First-principles data

| compound | symmetry | case | functional | remark | net spin magnetic moment per cell [μ_B] | maximum spin magnetic moment on a single atom [μ_B] |
|---|---|---|---|---|---|---|
| ScAl3N4 | Cm | Hf substituting for Sc (site 2 of 2), 1 in 4 | WC | - | 0.938 | 0.262 |
| ordered In0.5Al0.5As0.25P0.25Sb0.5 | Pmm2 | Sn dopant on an Al site (Sn_Al) (next to 2 P and 2 Sb), x_Sn = 25% | PW91 | doubtful | 0.396 | 0.048 |